First-principles data

When a neutral nickel vacancy defect in LaNiSiN [P4/nmm, no. 129] (relative to the pure elements, supercell of 32 atoms) is calculated with PET-OMat-S (machine-learned potential), the formation energy is 2.1 eV.

When a neutral nitrogen vacancy defect in NbCrN [P4/nmm, no. 129] (relative to the pure elements, supercell of 24 atoms) is calculated with DFT (r2SCAN), the formation energy is 2.9 eV.